Simulation summary

formula & symmetry & theory & remark & heat of formation [eV per atom] \\
\hline
TiVO$_{4}$ & #109 & revPBE & doubtful: it includes the strain energy of another functional's geometry & -2.5 \\